Computed values

crystal & space group & case & method & remark & result \\
\hline
LaMgNi4 & F-43m & neutral Mg vacancy, Mg-rich & DFT-r2SCAN & - & energy of formation with atoms fixed at their unrelaxed positions 1.62 eV; total moment difference (final − initial) 0.0 μB \\
α-Al2O3 & R-3c & C incorporated on the Al sublattice paired with Zr incorporated on the Al sublattice (C_Al–Zr_Al) & DFT-r2SCAN & - & metastable trap level Et − Ev (2+/+) 3.38 eV \\
Ge4Se9 & Pca2_1 & Sb incorporated on the Se sublattice (Sb_Se), Wyckoff position 4a (0.15, 0.34, 0.48) & DFT-HSE06 & - & trap level Et − Ev (+/0) 0.89 eV; trap depth Ec − Et (+/0) 1.47 eV; trap level Et − Ev (0/−) 1.73 eV; trap depth Ec − Et (0/−) 0.62 eV \\
B2 FeCo & Pm-3m & neutral Co vacancy, Co-rich & DFT-r2SCAN & - & energy of formation with atoms fixed at their unrelaxed positions 2.22 eV; total moment difference (final − initial) -2.2 μB \\
cubic ScN & - & O incorporated on the N sublattice (O_N), Δμ at the growth limit of lowest defect ΔHf & r²SCAN with HSE06 band edges & further charges may be stable; Its formation energy is below zero at every Fermi level, so either the crystal takes up this defect in bulk, or a competing phase that would limit it isn't listed & E_form (EF at midgap) -1.01 eV \\
ordered Ga0.125Al0.875N & Cm & Mg incorporated on the Ga sublattice (Mg_Ga) & DD-RSH-CAM & further charges may be stable & trap level Et − Ev (0/−) 1.31 eV; trap depth Ec − Et (0/−) 4.74 eV \\
monoclinic ZrO2 & P2_1/c & Cl incorporated on the O sublattice paired with a missing O atom (Cl_O–v_O) & DFT-HSE06 & Cl_O–v_O(+5) may not be converged; the host may rearrange around Cl_O(+3) & binding energy (Fermi level at the host's own trapped hole's level, > 0 is attractive) -0.17 eV \\
Sc4Ba3O9 (02-27) surface & R-3 & outermost layer Ba (out of Ba3Sc4O7), subsurface O, Ba2Sc4O7 (out of Ba3Sc4O7) and O, from the bulk band edges & DFT-r2SCAN & - & VBM depth below vacuum 3.77 eV \\
Sm(IO3)3·2H2O (100) surface & P-1 & outermost layer half a layer of O, subsurface half a layer of O and O & r²SCAN+rVV10 & 4f levels left out & position of filled surface states above the valence band edge 0.38 eV; azimuthally averaged tensile surface stress 0.3 N/m \\
MgZnS2 & P3m1 & (10-12) surface, ending in half a plane of Mg over S, from the bulk band edges & DFT-HSE06 & - & CBM depth below vacuum 3.64 eV \\
BaSi0.625Ge0.375O3 & P212121 & random alloy & DFT-r2SCAN & - & avg. NN spacing (Si–O) 1.64 Å; avg. NN spacing (Ge–O) 1.76 Å \\
GeSi2As3 & C2/m & Se incorporated on the As sublattice (Se_As), 4i site, fractional coordinates 0.04, 0, 0.33, growth regime where this defect forms most readily & r²SCAN+rVV10 with HSE06 band edges & - & E_form (EF at midgap) 0.85 eV \\